DFT results

K₂P₃ (Fmmm) by HSE06+D3 -> energy of formation -0.5 eV per atom